Simulation summary

We ran PET-OMAD-S+D3(BJ) (machine-learned potential) on KLi2Bi (space group Pmmn, orthorhombic) and found that its Voigt–Reuss–Hill shear modulus is 16.17 GPa, its aggregate Young's modulus Y (VRH) is 38.34 GPa, its ν (Hill average) is 0.185, its polycrystalline longitudinal sound velocity is 3.138 km s⁻¹, its shear sound speed (polycrystalline) is 1.950 km s⁻¹ and its θD from elastic constants is 217.2 K. We ran PBEsol on CaMnSn (space group P4/nmm, tetragonal) (constrained to the CaRhSn lattice) (remark: without LO-TO splitting) and found that its highest optical phonon frequency at Γ is 219 cm⁻¹. When HgMn3S2Te2 (space group Cm, monoclinic) is calculated with PBEsol, the net spin moment is 0.00 μ_B/atom. We ran HSE06+BSE on CaO3 (space group Aea2, orthorhombic) (+0.5% equibiaxial strain in (001)) and found that its Eb (lowest direct exciton) is 2.373 eV. We ran r²SCAN on BaSrAuGe (space group R3m, rhombohedral) (constrained to the BaSrCuGe lattice) and found that its N(E) within ~0.2 eV of EF is 0.630 states/eV per atom, its ⟨vF⟩ is 3.764 10⁵ m/s, its intraband plasma frequency ωp (isotropic average) is 2.995 eV, its basal-plane Drude plasma energy ħω_p is 3.506 eV, its ωp ∥ c is 1.526 eV and its bulk resistivity × MFP, directional mean is 26.92 10⁻¹⁶ Ω m². We ran r²SCAN on TaNi5 (space group P-62m) (on the lattice of VNi5) and found that its ⟨dNN⟩ is 2.429 angstrom and its Ta-site bond length averaged over the 12 nearest neighbours is 2.502 angstrom. We ran HSE06 on WVTe4 (space group P-6m2, hexagonal) (remark: doubtful: it includes the strain energy of another functional's geometry) and found that its formation energy from the elements is -0.29 eV/atom. We ran PBEsol on MgNi2Ga (space group P63/mmc, hexagonal) and found that its computed band gap is 0.00 eV. We ran PET-OMAD-S (machine-learned potential) on Zr2TaRu6Al3 (space group Cmmm, orthorhombic) (remark: without LO-TO splitting) and found that its highest optical phonon frequency at Γ is 365 cm⁻¹. When Sc6AlGaSi4 (space group C2/m, monoclinic) (-0.8% equibiaxial strain in (001)) is calculated with r²SCAN, the longest Al bond length in the first coordination shell is 2.805 angstrom and the εzz (z normal to the (001) plane) is 0.202 %. When Ti2Co (space group I4/mmm, tetragonal) (under 4 GPa) is calculated with PET-OMat-S (machine-learned potential), the lowest optical phonon frequency at Γ (imaginary shown as negative) is 190.0 cm⁻¹. We ran SevenNet-0 (machine-learned potential) on GaAl3N3As (space group Cm, monoclinic) (under 8 GPa) (remark: without LO-TO splitting) and found that its highest optical phonon frequency at Γ is 646 cm⁻¹. Measurements on unstrained Ti3Pt (A15, Pm-3n) find a band gap of 0 eV (a metal, no gap). When Ti3Pt (space group Pm-3n, cubic) (under +3% shear between [001] and [110]) is calculated with revTPSS, the computed band gap is 0.00 eV. When Cs2GeP2 (space group Ibam, orthorhombic) (-3.6% equibiaxial strain in (100)) is calculated with HSE06, the computed direct gap Eg,dir is 2.404 eV, the total energy per atom referenced to zero strain is 15.81 meV atom⁻¹ and the average in-plane stress (σxx + σyy)/2 (tensile > 0) is -2.079 GPa. When Sc3Ag2Zn3 (space group P-62m, hexagonal) is calculated with PET-OMAD-S (machine-learned potential), the compression modulus is 82 GPa. We ran PBEsol on aluminium monotelluride (AlTe) (space group I4/mcm, tetragonal) and found that its mean atomic volume is 26.2 Å^3/atom. When Y2CuAu (space group Fm-3m, cubic) is calculated with PBEsol, the formation energy from the elements is -0.54 eV/atom. When Sc2InGaN4 (space group R3m, rhombohedral) is calculated with B1WC, the computed band gap is 2.10 eV. When Rb2Au6Se3S (space group Cm) is calculated with PET-MAD-S 1.6 (machine-learned potential), the mean atomic volume is 29.0 Å^3/atom. When LaNiPdAs2 (space group I-4m2, tetragonal) (+0.5% equibiaxial strain in (110)) is calculated with PBEsol+DMFT, the largest lasting magnetic moment of any d shell in the paramagnetic regime is 0.062 μ_B, the maximum equal-time d-shell moment is 0.972 μ_B and the mass enhancement m*/m is 1.184. We ran HSE06 on RbCaSbI6 (space group P312, trigonal) (+1.5% equibiaxial strain in (0001)) and found that its mean atomic volume is 50.1 Å^3/atom. When Sc2RuAl (space group Fm-3m, cubic) is calculated with vdW-DF3-opt1, the mean atomic volume is 17.4 Å^3/atom. When Sr2LaCu (space group P4mm, tetragonal) is calculated with PBEsol, the intrinsic resistivity at 300 K is 138.5 micro-ohm cm. We ran PET-OMat-S (machine-learned potential) on VCrTi2Ta2C6 (space group C2) (remark: doubtful: the cell and its end members may not have kept one structure) and found that its ΔH_mix relative to VTiTaC3 (Imm2) and CrTiTaC3 (Imm2) is 0.093 meV atom⁻¹.